DFT results

HSE06 hybrid DFT run on S-site Se in free-standing 2H-WS2 single layer (remark: a lower bound, as the guest's own compounds aren't counted; not checked against measurements) finished: formation energy when neutral (W-rich, with Se from solid Se) = -0.97 eV, formation energy when neutral (S-rich, with Se from solid Se) = 0.40 eV
HSE06 hybrid DFT run on Se on S's site in free-standing monolayer 1T-PtS2 (remark: a hybrid suits the metal reservoir poorly; a lower bound, as the guest's own compounds aren't counted; not checked against measurements) finished: formation energy when neutral (Pt-rich, with Se from solid Se) = -0.73 eV, formation energy when neutral (S-rich, with Se from solid Se) = -0.01 eV
r2SCAN+rVV10 run on B adatom on free-standing monolayer h-BN (remark: not checked against measurements) finished: formation energy when neutral (from α-B) = 5.63 eV, formation energy when neutral (B-rich) = 5.63 eV, formation energy when neutral (N-rich) = 8.32 eV
rev-vdW-DF2 run on an adatom of Ni on free-standing monolayer PdSe2 (pentagonal) (remark: depends on the cell's size; its spin or shape changed in this method; not checked against measurements) finished: formation energy when neutral (from fcc Ni) = 1.35 eV
rev-vdW-DF2 run on a vacancy of Se beside a vacancy of Se across the layer in free-standing monolayer 1T-ZrSe2 (remark: depends on the cell's size; the same atoms are lower as another defect; its spin or shape changed in this method; not checked against measurements) finished: formation energy when neutral (from solid Se) = 5.11 eV, formation energy when neutral (Zr-rich) = 1.21 eV, formation energy when neutral (Se-rich) = 5.11 eV
HSE06 hybrid DFT run on adatom of H on free-standing monolayer MoS2 (2H) under 4% biaxial tension (remark: depends on the cell's size; not checked against measurements) finished: formation energy when neutral (from H2 gas) = 1.19 eV
rev-vdW-DF2 run on single fluorine atom adsorbed on a suspended InSe monolayer (remark: the same atoms are lower as another defect; not checked against measurements) finished: formation energy when neutral (from F2 gas) = -1.35 eV
r2SCAN+rVV10 run on palladium ad-atom on a single freestanding sheet of 2H-phase WSe2 (remark: not checked against measurements) finished: formation energy when neutral (from fcc Pd) = 2.17 eV
rev-vdW-DF2 run on free-standing 2H-phase MoTe2 monolayer with one Te atom replaced by OH (remark: the same atoms are lower as another defect; a lower bound, as the guest's own compounds aren't counted; not checked against measurements) finished: formation energy when neutral (Mo-rich, with O from O2 gas and H from H2 gas) = -1.33 eV, formation energy when neutral (Te-rich, with O from O2 gas and H from H2 gas) = -1.07 eV
HSE06 hybrid DFT run on H on Se's site in free-standing monolayer GaSe (remark: not checked against measurements) finished: formation energy when neutral (from H2 gas and solid Se) = 3.29 eV
HSE06 hybrid DFT run on free-standing 2H-phase MoSe2 monolayer with one Se atom replaced by CO (remark: not checked against measurements) finished: formation energy when neutral (from graphite, O2 gas and solid Se) = 1.19 eV
r2SCAN+rVV10 run on an adatom of Sb on free-standing monolayer 1T-HfS2 (remark: not checked against measurements) finished: formation energy when neutral (from solid Sb) = 2.27 eV
rev-vdW-DF2 run on Cl-on-Zr defect in suspended monolayer β-ZrNCl (remark: the same atoms are lower as another defect; not checked against measurements) finished: formation energy when neutral (from Cl2 gas and hcp Zr) = 10.69 eV
r2SCAN+rVV10 run on C_Se in free-standing monolayer 1T-HfSe2 (remark: depends on the cell's size; a carrier spreads over the cell; not checked against measurements) finished: formation energy when neutral (from graphite and solid Se) = 4.47 eV
r2SCAN+rVV10 run on Te monovacancy in a free-standing GaTe monolayer (remark: not checked against measurements) finished: formation energy when neutral (from solid Te) = 2.58 eV, formation energy when neutral (Ga-rich) = 1.86 eV, formation energy when neutral (Te-rich) = 2.58 eV
r2SCAN+rVV10 run on substitutional N on the S site in freestanding GaS monolayer (remark: a lower bound, as the guest's own compounds aren't counted; not checked against measurements) finished: formation energy when neutral (Ga-rich, with N from N2 gas) = 0.80 eV, formation energy when neutral (S-rich, with N from N2 gas) = 2.26 eV
HSE06 hybrid DFT run on La_Pt in free-standing monolayer 1T-PtSe2 (remark: a hybrid suits the metal reservoir poorly; a lower bound, as the guest's own compounds aren't counted; not checked against measurements) finished: formation energy when neutral (Pt-rich, with La from double-hcp La) = -2.28 eV, formation energy when neutral (Se-rich, with La from double-hcp La) = -3.83 eV
HSE06 hybrid DFT run on an adatom of H on free-standing monolayer SnSe (puckered) (remark: not checked against measurements) finished: formation energy when neutral (from H2 gas) = 1.29 eV
rev-vdW-DF2 run on monolayer penta-PdS2 (free-standing) containing Cl_S (remark: not checked against measurements) finished: formation energy when neutral (from Cl2 gas and α-S) = 0.43 eV